When the strontium magnesium copper silicide SrMgCuSi$_2$ (#119) is calculated with PET-OMat-S (machine-learned potential), the bulk modulus B$_0$ is 64 GPa.

We ran MACE-MPA-0 (machine-learned potential) on ZrV4W (F-43m) and found that its bulk modulus B$_0$ is 194 GPa.

We ran PET-OMAD-S (machine-learned potential) on MgHfZn4 (P6/mmm) and found that its bulk modulus B$_0$ is 76 GPa.

When antiperovskite Sc3InC (Pm-3m) is calculated with PBEsol, the bulk modulus B$_0$ is 106 GPa.

We ran PBEsol on GeSn (Pmma) and found that its bulk modulus B$_0$ is 52 GPa.

We ran PBEsol on the yttrium zinc phosphide YZnP (#187) and found that its bulk modulus B$_0$ is 98 GPa.

We ran PET-OMat-S (machine-learned potential) on PtRh$_4$Au$_4$ intermetallic (#139) and found that its bulk modulus B$_0$ is 174 GPa.

We ran PET-OMat-S (machine-learned potential) on HfNbMn$_2$ intermetallic (#123) and found that its bulk modulus B$_0$ is 170 GPa.

We ran MACE-MPA-0 (machine-learned potential) on HfTaB4 (Immm) and found that its bulk modulus B$_0$ is 279 GPa.

When the lithium tin arsenide LiSnAs (#166) is calculated with SOGGA, the bulk modulus B$_0$ is 47 GPa.

We ran rVV10 on the lithium rhenium chloride LiReCl$_6$ (#12) and found that its bulk modulus B$_0$ is 19 GPa.

When the tantalum vanadium oxide TaV$_3$O$_{10}$ (#1) is calculated with PET-OMat-S+D3(BJ) (machine-learned potential), the bulk modulus B$_0$ is 117 GPa.

When K5PS (P4/mmm) is calculated with SevenNet-l3i5 (machine-learned potential), the bulk modulus B$_0$ is 17 GPa.

We ran PBEsol on Y$_6$Ag$_3$AuIn$_2$ intermetallic (#107) and found that its bulk modulus B$_0$ is 75 GPa.

When CoSrO$_6$Cl (#149) is calculated with PET-OMat-S (machine-learned potential), the bulk modulus B$_0$ is 111 GPa.

We ran PET-OMat-S+D3(BJ) (machine-learned potential) on ordered HgS$_{0.375}$Se$_{0.625}$ (#160) and found that its bulk modulus B$_0$ is 50 GPa.

We ran HSE06 on La2PdZnAs2O2 (P-4m2) and found that its bulk modulus B$_0$ is 79 GPa.

We ran PET-MAD-S 1.6+D3(BJ) (machine-learned potential) on B$_4$N$_3$P (#8) and found that its bulk modulus B$_0$ is 280 GPa.

We ran PBEsol on BaPt$_2$Ni intermetallic (#166) and found that its bulk modulus B$_0$ is 77 GPa.

When CoPt$_2$Pd intermetallic (#123) is calculated with PBEsol, the bulk modulus B$_0$ is 249 GPa.

We ran r2SCAN on the cadmium lead arsenide CdPbAs$_2$ (#115) and found that its bulk modulus B$_0$ is 49 GPa.

When aluminum orthoniobate (#216) is calculated with PBEsol, the bulk modulus B$_0$ is 95 GPa.

When Hg$_2$AgBTe$_4$ (#82) is calculated with PBEsol, the bulk modulus B$_0$ is 52 GPa.

When Ga$_2$In$_5$P$_3$As$_4$ (#160) is calculated with PBEsol, the bulk modulus B$_0$ is 62 GPa.